DFT results

## cubic AcGaO3 in #221, carriers: electrons
HSE06 with spin-orbit coupling where it matters results
average electron effective mass: 0.28 m_e

## triclinic NbS2I2 in #2
r2SCAN+rVV10 results
average electron effective mass: 1.26 m_e